DFT results

Compound	Symmetry	System	Method	Energy difference ΔE with respect to the unstrained lattice [meV atom⁻¹]	Mean in-plane stress σ_∥ (positive = tensile) [GPa]
Na2PbI4	Cmmm	+1.2% equibiaxial strain in (001)	r²SCAN	0.781	0.261